Simulation summary

[PBEsol] alpha-cristobalite SiO2 (101) surface carrying 4.9 × 10¹⁴ single silanols/cm², band of the O-H stretch of weakly hydrogen-bonded OH bonded to Si (the highest in wavenumber of 3 such; one mode per cell) at the reacting site after the step O-H* + HfCp2Cl2 → O-Hf(C5H5)2Cl* + HCl, in-plane cell area of 1.6 nm² (remark: the product may have lower forms): average length of the stretching bonds = 0.975 Å
[r²SCAN+rVV10] amorphous InGaZnO4 surface with 6.9 OH groups per nm², band of the antisymmetric C-H stretch of CH3 bonded to Ga (2 modes per cell) at the reacting site after the step O-GaMe2* + H2O → O-GaMe(OH)* + CH4 (earlier: GaMe3 binds at O-H and loses Me as CH4), in-plane cell area of 1.2 nm² (remark: one small patch, and a learned potential made the glass; the product may have lower forms): average length of the stretching bonds = 1.091 Å, Cartesian interatomic force constant along the bond = 30.8 eV/Å²
[PBEsol] β-Si3N4(0001) with 6.0 NH2 and 6.0 NH per nm², band of the symmetric C-H stretch of CH3 bonded to C (6 modes per cell) at the reacting site after the step N-H* + Mo(NtBu)2(NMe2)2 → N-Mo(NtBu)2(NMe2)* + HNMe2, 1.5 nm² cell (remark: the product may have lower forms): average length of the stretching bonds = 1.103 Å